DFT results

| Compound | Method | Remark | Result |
|---|---|---|---|
| cyclo[C(CH2CH3)CH2CH2CHCHCH]* + * → cyclo[C(CH2CH3)CH2CHCHCHCH]* + H* over Ru(0001) | rev-vdW-DF2 | this method missed its lab check | activation energy (E_a) relative to the adsorbed reactant state 0.02 eV; energy of the activated complex relative to the reactant in the gas phase -2.50 eV |
| reaction MoCp2Cl* → MoCp2* + Cl* on Mo(110) | rev-vdW-DF2 | this method missed its lab check; the barrier may be far too high, as the path may not begin at the reactant's lowest pose | activation energy (E_a) relative to the adsorbed reactant state 0.66 eV |